LaPtGa2Al (Imm2)
functional: BEEF-vdW
formation energy: -0.83 eV/atom

TiMo3 (P4/mmm)
functional: HSE06 hybrid DFT
remark: doubtful: it includes the strain energy of another functional's geometry
formation energy: -0.07 eV/atom